Computed values

We ran r2SCAN on LaRuB₂ [Cmcm] and found that its volume per atom is 14.4 Å3/atom.

When BaScNpO₆ [P3̄1c] is calculated with r2SCAN, the d_NN(Np–O) is 2.01 Å, the d_NN(Sc–O) is 2.11 Å and the d_NN(Ba–O) is 2.72 Å.

We ran r2SCAN on BaLaRh4 [F-43m] and found that its interband part of Im ε(ω) at a photon energy of 0.5 eV is 52, its interband part of Im ε(ω) at a photon energy of 0.75 eV is 62, its interband part of Im ε(ω) at a photon energy of 1 eV is 51, its interband part of Im ε(ω) at a photon energy of 1.25 eV is 30, its interband part of Im ε(ω) at a photon energy of 1.5 eV is 32 and its interband part of Im ε(ω) at a photon energy of 2 eV is 18.

When LaMg₅Sn₂ [Immm] is calculated with r2SCAN (remark: metallic, and in good metals electrons carry most of the heat), the Pugh's ratio B/G is 2.08, the compressional wave velocity is 4.40 km/s, the speed of sound (transverse waves) is 2.38 km/s, the average acoustic velocity is 2.66 km/s, the Debye temperature is 268 K and the κ_ph,min is 0.59 W/mK.

When ordered Ba₀.₅Ca₀.₅Ga [Cmcm] is calculated with r2SCAN, the computed E_gap is 0.00 eV.

We ran r2SCAN on Pd8AgBi2 [C2/m] and found that its ⟨ε_2^inter⟩ (800–2500 nm) is 52.

We ran r2SCAN on Nb₄InC₂Se [P6̄m2] (remark: metallic, and in good metals electrons carry most of the heat) and found that its Wiedemann–Franz estimate of κ_e at T = 300 K is 23 W/mK, its Pugh's ratio B/G is 1.76, its compressional wave velocity is 6.17 km/s, its speed of sound (transverse waves) is 3.50 km/s, its average acoustic velocity is 3.90 km/s, its Debye temperature is 467 K and its κ_ph,min is 1.2 W/mK.

When potassium hexafluoroosmate(V) [R3̄] is calculated with GW (G0W0@r²SCAN), the computed E_gap is 5.60 eV.

We ran r2SCAN on MgAg₄Ga₃ [C2/m] and found that its plasma frequency is 7.03 eV, its √⟨v_F²⟩ is 10.5 ×10⁵ m/s, its product of resistivity and mean free path is 11.0 ×10⁻¹⁶ Ω m², its lowest Drude plasma frequency is 6.39 eV, its max. plasma freq. is 7.50 eV and its best-axis ρλ is 9.44 ×10⁻¹⁶ Ω m².

We ran r2SCAN on HfZrMnIr [F4̄3m] and found that its absorption cross section per unit volume of a small sphere in water from 400 to 700 nm is 8.6 μm²/μm³ and its absorption cross section per unit volume of a small sphere in water from 700 to 1350 nm is 3.7 μm²/μm³.

When Pd3SnTe [Pmmn] is calculated with HSE06, the computed E_g^SOC is 0.00 eV.

When Zr₆Bi₂P [P6̄2m] is calculated with r2SCAN (remark: metallic, and in good metals electrons carry most of the heat), the Wiedemann–Franz estimate of κ_e at T = 300 K is 5.3 W/mK, the Pugh's ratio B/G is 2.12, the compressional wave velocity is 4.70 km/s, the speed of sound (transverse waves) is 2.53 km/s, the average acoustic velocity is 2.83 km/s, the Debye temperature is 300 K and the κ_ph,min is 0.69 W/mK.

We ran r2SCAN on Ba₂Au₇As [P4̄m2] and found that its absorption cross section per unit volume of a small sphere in water from 400 to 700 nm is 21 μm²/μm³ and its absorption cross section per unit volume of a small sphere in water from 700 to 1350 nm is 5.1 μm²/μm³.

When CsV2SbO8 [P-3] is calculated with r2SCAN, the m_e* (DOS) is 6.1 m0, the effective conduction band density of states (300 K) is 3.8e+20 cm⁻³, the splitting between the lowest and second-lowest conduction bands is 0.54 eV, the hole mass is 7.1 m0, the hole density-of-states effective mass is 16 m0 and the valence-band effective DOS at 300 K is 1.7e+21 cm⁻³.

When C₁₁H₁₆O₈ [P2₁] is calculated with HSE06, the computed E_gap is 4.20 eV.

We ran r²SCAN+U on Cs₄U₃Si₄O₁₇ [Cm] and found that its computed E_gap is 1.21 eV.

We ran r2SCAN on YTa₂Pd₉ [P4/mmm] and found that its average atomic basin volume of yttrium from Bader analysis is 13.0 Å3, its average atomic basin volume of tantalum from Bader analysis is 13.3 Å3 and its average atomic basin volume of palladium from Bader analysis is 16.7 Å3.

We ran r2SCAN on MoPdPt [Pmmm] and found that its plasma frequency is 5.50 eV, its √⟨v_F²⟩ is 5.27 ×10⁵ m/s, its product of resistivity and mean free path is 9.25 ×10⁻¹⁶ Ω m², its lowest Drude plasma frequency is 3.91 eV, its max. plasma freq. is 7.10 eV and its best-axis ρλ is 5.83 ×10⁻¹⁶ Ω m².

We ran r2SCAN on TlCd₂NpO₆ [R3] and found that its m_e* (DOS) is 39 m0, its effective conduction band density of states (300 K) is 6e+21 cm⁻³, its splitting between the lowest and second-lowest conduction bands is 0.69 eV, its hole mass is 4.5 m0, its hole density-of-states effective mass is 12 m0 and its valence-band effective DOS at 300 K is 1e+21 cm⁻³.

When Ti₂Ni₉Ge [P4/mmm] is calculated with r2SCAN, the unscreened Drude plasma energy is 1.85 eV, the smallest eigenvalue of the unscreened plasma frequency tensor is 1.31 eV, the lowest plasmon energy is 15.54 eV, the localised surface plasmon Q factor (−ε_1/ε_2) for 633 nm light is 0.25, the total solar absorptance of an opaque surface is 36 % and the visible light transmittance of a 10 nm film is 13 %.

When Hg₂SnBr₂ [R3̄m] is calculated with r²SCAN+rVV10, the m_e* (DOS) is 0.29 m0, the effective conduction band density of states (300 K) is 3.9e+18 cm⁻³, the splitting between the lowest and second-lowest conduction bands is 1.48 eV, the hole mass is 0.42 m0, the hole density-of-states effective mass is 0.53 m0 and the valence-band effective DOS at 300 K is 9.5e+18 cm⁻³.

When Ag2Zn2F7 [P-1] is calculated with HSE06, the computed minimum direct band gap is 0.90 eV.

When Y₆Rh₂Al [Immm] is calculated with r2SCAN, the ρλ figure of merit along the worst transport axis is 47.9 ×10⁻¹⁶ Ω m².

We ran r2SCAN on SrCu₂As₂ [I4/mmm] and found that its absorption cross section per unit volume of a small sphere in water from 400 to 700 nm is 17 μm²/μm³ and its absorption cross section per unit volume of a small sphere in water from 700 to 1350 nm is 8.2 μm²/μm³.